Computed values

| compound | symmetry | system | method | DOS within ~0.2 eV of EF [states/eV per atom] |
|---|---|---|---|---|
| GeRh₄TiZn₂ | P4/mmm | biaxial ε∥ = +2%, (001) plane | DFT-LDA | 0.349 |
| Cu₂HgPbSe₂Te₂ | C2 | - | MS-PBEl | 0.255 |